First-principles data

- transition structure for forming ScCl2 and SiH3Cl from ScCl3 and SiH3 by gas-phase abstraction, along the doublet reaction coordinate: ωB97X-D3(BJ) distance between the Sc and Cl atoms of the bond being broken 2.47 Å, breaking-bond Sc-Cl MBO 0.50, forming Si–Cl bond length 2.24 Å, Mayer bond index for the forming Si-Cl bond 0.74